Calculated properties

SrZr₄Se₈ (strontium zirconium selenide) (No. 166) | r2SCAN+rVV10 | abs. cross section per particle volume (small sphere in water, 400–700 nm): 15 μm²/μm³ | abs. cross section per particle volume (small sphere in water, 700–1350 nm): 8.9 μm²/μm³
Y₂CuSi₂ (yttrium copper silicide) (No. 12) | r2SCAN | C11: 168 GPa | C12: 66.3 GPa | C13: 46.4 GPa | C22: 183 GPa | C23: 55.1 GPa | C33: 193 GPa
MgMn₂Te₄ (magnesium manganese telluride) (No. 227) | r2SCAN+rVV10 | mean Bader effective charge Q_B of Mg: 1.58 e | mean Bader effective charge Q_B of Mn: 0.99 e | mean Bader effective charge Q_B of Te: -0.89 e
Rb₃LaV₂O₈ (rubidium lanthanum vanadium oxide) (No. 11) | r2SCAN | mean atomic volume: 17 Å³/atom